DFT results

| Formula | Space group | System | Theory | Result | experiment |
|---|---|---|---|---|---|
| MgZn2Te3 | Cm, no. 8 | neutral Mg vacancy defect (Vac(Mg)) (site 1 of 2), 36-atom cell, from the pure elements | r2SCAN | E_form 3.8 eV | - |
| Rh | - | film with its surfaces parallel to the (311) planes, about 11 Å thick, with Pt for the outermost Rh | PBEsol | electron work function 5.4 eV | - |
| Ni5Ag2 | C2/m, no. 12 | - | PET-OMat-S (machine-learned potential) | lowest zone-center optical phonon frequency (negative if imaginary) 83.57 cm^-1 | - |
| (110)-oriented B2 SiCo surface | - | 9.8 Å film | PBEsol | electron work function 4.9 eV | SiCo (P213): work function = 4.87 eV (polycrystal) |